First-principles data

| crystal | space group | functional | net spin moment [μ_B/atom] |
|---|---|---|---|
| AlSr2AsO6 | Fm-3m | r2SCAN | 0.0 |
| HfInRbO4 | P21/m | r2SCAN | 0.0 |
| HgAg2GeTe2Se2 | C2 | r2SCAN+rVV10 | 0.0 |
| Ca3SbO | Pm-3m | r2SCAN | 0.0 |